Calculated properties

With Boltzmann equation in r²SCAN+U, with Ge's mass set to 28.1, we obtain for Ni2GeO4 (space group Fd-3m) (temperature: 300, mass of: Ge, mass: 28.1) a mean width of the phonons, as a share of their frequency, at 300 K by the Boltzmann equation in r2SCAN+U, with one element's mass changed of 0.90 %, a share of the lattice thermal conductivity that is tunnelling between modes at 300 K by the Boltzmann equation in r2SCAN+U, with one element's mass changed of 1.00 %, a share of the heat-carrying phonons' scattering that is by four-phonon collisions at 300 K by the Boltzmann equation in r2SCAN+U, with one element's mass changed of 3.0 % and a free path beyond which half of the heat is carried at 300 K by the Boltzmann equation in r2SCAN+U, with one element's mass changed of 187.3 nm.

With Boltzmann equation in r²SCAN+U, with Li's mass set to 24.3, we obtain for LiFeMoO4Cl (space group P21/m) (temperature: 300, mass of: Li, mass: 24.3) a mean width of the phonons, as a share of their frequency, at 300 K by the Boltzmann equation in r2SCAN+U, with one element's mass changed of 9.50 %.

With Boltzmann equation in r²SCAN+U, with Au's mass set to 63.5, we obtain for AuCrO4 (space group P-1) (temperature: 300, mass of: Au, mass: 63.5) a mean width of the phonons, as a share of their frequency, at 300 K by the Boltzmann equation in r2SCAN+U, with one element's mass changed of 1.51 %, a share of the lattice thermal conductivity that is tunnelling between modes at 300 K by the Boltzmann equation in r2SCAN+U, with one element's mass changed of 2.84 %, a share of the heat-carrying phonons' scattering that is by four-phonon collisions at 300 K by the Boltzmann equation in r2SCAN+U, with one element's mass changed of 4.8 % and a free path beyond which half of the heat is carried at 300 K by the Boltzmann equation in r2SCAN+U, with one element's mass changed of 47.0 nm.

With Boltzmann equation in r²SCAN+U, with Sr's mass set to 137.3, we obtain for SrFe(PO4)F2 (space group P2_1/c) (temperature: 300, mass of: Sr, mass: 137.3) a mean width of the phonons, as a share of their frequency, at 300 K by the Boltzmann equation in r2SCAN+U, with one element's mass changed of 3.74 %, a share of the lattice thermal conductivity that is tunnelling between modes at 300 K by the Boltzmann equation in r2SCAN+U, with one element's mass changed of 37.15 %, a share of the heat-carrying phonons' scattering that is by four-phonon collisions at 300 K by the Boltzmann equation in r2SCAN+U, with one element's mass changed of 19.0 % and a free path beyond which half of the heat is carried at 300 K by the Boltzmann equation in r2SCAN+U, with one element's mass changed of 1.4 nm.

Calculations on Mn5(AsO4)3Cl (space group P6_3/m) (temperature: 300, mass of: Cl, mass: 195.0) with Boltzmann equation in r²SCAN+U, with Cl's mass set to 195 yield a mean width of the phonons, as a share of their frequency, at 300 K by the Boltzmann equation in r2SCAN+U, with one element's mass changed of 3.51 %, a share of the lattice thermal conductivity that is tunnelling between modes at 300 K by the Boltzmann equation in r2SCAN+U, with one element's mass changed of 22.53 %, a share of the heat-carrying phonons' scattering that is by four-phonon collisions at 300 K by the Boltzmann equation in r2SCAN+U, with one element's mass changed of 7.9 % and a free path beyond which half of the heat is carried at 300 K by the Boltzmann equation in r2SCAN+U, with one element's mass changed of 25.5 nm.

Calculations on LaBiMn4O12 (space group P-31m) (temperature: 300, mass of: La, mass: 209.0) with Boltzmann equation in r²SCAN+U, with La's mass set to 209 yield a mean width of the phonons, as a share of their frequency, at 300 K by the Boltzmann equation in r2SCAN+U, with one element's mass changed of 0.91 %, a share of the lattice thermal conductivity that is tunnelling between modes at 300 K by the Boltzmann equation in r2SCAN+U, with one element's mass changed of 4.19 %, a share of the heat-carrying phonons' scattering that is by four-phonon collisions at 300 K by the Boltzmann equation in r2SCAN+U, with one element's mass changed of 4.7 % and a free path beyond which half of the heat is carried at 300 K by the Boltzmann equation in r2SCAN+U, with one element's mass changed of 32.6 nm.

With Boltzmann equation in r²SCAN+U, with La's mass set to 40, we obtain for CaLaMnNbO6 (space group Pc) (temperature: 300, mass of: La, mass: 40.0) a mean width of the phonons, as a share of their frequency, at 300 K by the Boltzmann equation in r2SCAN+U, with one element's mass changed of 3.66 %, a share of the lattice thermal conductivity that is tunnelling between modes at 300 K by the Boltzmann equation in r2SCAN+U, with one element's mass changed of 25.48 %, a share of the heat-carrying phonons' scattering that is by four-phonon collisions at 300 K by the Boltzmann equation in r2SCAN+U, with one element's mass changed of 13.6 % and a free path beyond which half of the heat is carried at 300 K by the Boltzmann equation in r2SCAN+U, with one element's mass changed of 23.6 nm.

Calculations on WMo2O6 (space group P42/mnm) (temperature: 300, mass of: Mo, mass: 183.8) with Boltzmann equation in r²SCAN+U, with Mo's mass set to 183.8 yield a mean width of the phonons, as a share of their frequency, at 300 K by the Boltzmann equation in r2SCAN+U, with one element's mass changed of 0.83 %, a share of the lattice thermal conductivity that is tunnelling between modes at 300 K by the Boltzmann equation in r2SCAN+U, with one element's mass changed of 1.52 %, a share of the heat-carrying phonons' scattering that is by four-phonon collisions at 300 K by the Boltzmann equation in r2SCAN+U, with one element's mass changed of 3.2 % and a free path beyond which half of the heat is carried at 300 K by the Boltzmann equation in r2SCAN+U, with one element's mass changed of 118.3 nm.

With Boltzmann equation in r²SCAN+U, with K's mass set to 1, we obtain for KMn3O6 (space group Cm) (temperature: 300, mass of: K, mass: 1.0) a mean width of the phonons, as a share of their frequency, at 300 K by the Boltzmann equation in r2SCAN+U, with one element's mass changed of 1.26 %, a share of the lattice thermal conductivity that is tunnelling between modes at 300 K by the Boltzmann equation in r2SCAN+U, with one element's mass changed of 1.49 %, a share of the heat-carrying phonons' scattering that is by four-phonon collisions at 300 K by the Boltzmann equation in r2SCAN+U, with one element's mass changed of 2.7 % and a free path beyond which half of the heat is carried at 300 K by the Boltzmann equation in r2SCAN+U, with one element's mass changed of 59.7 nm.

Calculations on wolframite-type MnWO4 (temperature: 300, mass of: Mn, mass: 183.8) with Boltzmann equation in r²SCAN+U, with Mn's mass set to 183.8 yield a mean width of the phonons, as a share of their frequency, at 300 K by the Boltzmann equation in r2SCAN+U, with one element's mass changed of 1.76 %, a share of the lattice thermal conductivity that is tunnelling between modes at 300 K by the Boltzmann equation in r2SCAN+U, with one element's mass changed of 4.65 %, a share of the heat-carrying phonons' scattering that is by four-phonon collisions at 300 K by the Boltzmann equation in r2SCAN+U, with one element's mass changed of 6.8 % and a free path beyond which half of the heat is carried at 300 K by the Boltzmann equation in r2SCAN+U, with one element's mass changed of 16.5 nm.

Calculations on perovskite DyCrO3 (temperature: 300, grain: 50, mass of: Dy, mass: 40.0) with Boltzmann equation in r²SCAN+U, with Dy's mass set to 40 yield a mean width of the phonons, as a share of their frequency, at 300 K by the Boltzmann equation in r2SCAN+U, with one element's mass changed of 1.04 %, a share of the lattice thermal conductivity that is tunnelling between modes at 300 K by the Boltzmann equation in r2SCAN+U, with one element's mass changed of 4.08 %, a share of the heat-carrying phonons' scattering that is by four-phonon collisions at 300 K by the Boltzmann equation in r2SCAN+U, with one element's mass changed of 7.5 % and a free path beyond which half of the heat is carried at 300 K by the Boltzmann equation in r2SCAN+U, with one element's mass changed of 39.5 nm.

Calculations on MgMnP2O7 (space group C2) (temperature: 300, mass of: Mg, mass: 300.0) with Boltzmann equation in r²SCAN+U, with Mg's mass set to 300 yield a mean width of the phonons, as a share of their frequency, at 300 K by the Boltzmann equation in r2SCAN+U, with one element's mass changed of 7.47 %, a share of the lattice thermal conductivity that is tunnelling between modes at 300 K by the Boltzmann equation in r2SCAN+U, with one element's mass changed of 24.12 %, a share of the heat-carrying phonons' scattering that is by four-phonon collisions at 300 K by the Boltzmann equation in r2SCAN+U, with one element's mass changed of 22.8 % and a free path beyond which half of the heat is carried at 300 K by the Boltzmann equation in r2SCAN+U, with one element's mass changed of 2.1 nm.

Calculations on Mg2VO3 (space group P-3m1) (temperature: 300, mass of: V, mass: 24.3) with Boltzmann equation in r²SCAN+U, with V's mass set to 24.3 yield a mean width of the phonons, as a share of their frequency, at 300 K by the Boltzmann equation in r2SCAN+U, with one element's mass changed of 0.50 %, a share of the lattice thermal conductivity that is tunnelling between modes at 300 K by the Boltzmann equation in r2SCAN+U, with one element's mass changed of 0.79 %, a share of the heat-carrying phonons' scattering that is by four-phonon collisions at 300 K by the Boltzmann equation in r2SCAN+U, with one element's mass changed of 9.6 % and a free path beyond which half of the heat is carried at 300 K by the Boltzmann equation in r2SCAN+U, with one element's mass changed of 31.1 nm.

With Boltzmann equation in r²SCAN+U, with Ni's mass set to 183.8, we obtain for inverse spinel NiFe2O4 (space group Imma) (temperature: 300, mass of: Ni, mass: 183.8) a mean width of the phonons, as a share of their frequency, at 300 K by the Boltzmann equation in r2SCAN+U, with one element's mass changed of 1.36 %, a share of the lattice thermal conductivity that is tunnelling between modes at 300 K by the Boltzmann equation in r2SCAN+U, with one element's mass changed of 1.66 %, a share of the heat-carrying phonons' scattering that is by four-phonon collisions at 300 K by the Boltzmann equation in r2SCAN+U, with one element's mass changed of 3.6 % and a free path beyond which half of the heat is carried at 300 K by the Boltzmann equation in r2SCAN+U, with one element's mass changed of 253.2 nm.

Calculations on ZrV2O4 (space group Cmmm) (temperature: 300, mass of: Zr, mass: 47.9) with Boltzmann equation in r²SCAN+U, with Zr's mass set to 47.9 yield a mean width of the phonons, as a share of their frequency, at 300 K by the Boltzmann equation in r2SCAN+U, with one element's mass changed of 1.40 %, a share of the lattice thermal conductivity that is tunnelling between modes at 300 K by the Boltzmann equation in r2SCAN+U, with one element's mass changed of 1.00 %, a share of the heat-carrying phonons' scattering that is by four-phonon collisions at 300 K by the Boltzmann equation in r2SCAN+U, with one element's mass changed of 6.0 % and a free path beyond which half of the heat is carried at 300 K by the Boltzmann equation in r2SCAN+U, with one element's mass changed of 40.4 nm.

Calculations on Mg4VO5 (space group C2/m) (temperature: 300, mass of: V, mass: 24.3) with Boltzmann equation in r²SCAN+U, with V's mass set to 24.3 yield a mean width of the phonons, as a share of their frequency, at 300 K by the Boltzmann equation in r2SCAN+U, with one element's mass changed of 0.61 %, a share of the lattice thermal conductivity that is tunnelling between modes at 300 K by the Boltzmann equation in r2SCAN+U, with one element's mass changed of 2.12 %, a share of the heat-carrying phonons' scattering that is by four-phonon collisions at 300 K by the Boltzmann equation in r2SCAN+U, with one element's mass changed of 8.6 % and a free path beyond which half of the heat is carried at 300 K by the Boltzmann equation in r2SCAN+U, with one element's mass changed of 39.2 nm.